Within PBEsol+D3(BJ), BaAgCl6 in R-3m, no. 166 is found to have a DOS near E_F (about ±0.2 eV) of 0.450 states/eV per atom. RuNi3Co3Al in R3m was studied in r²SCAN, where its DOS near E_F (about ±0.2 eV) equals 1.014 states/eV per atom, its near-E_F spin polarization equals -57.10 % and its highest spin magnetic moment among all atomic sites equals 1.897 μ_B.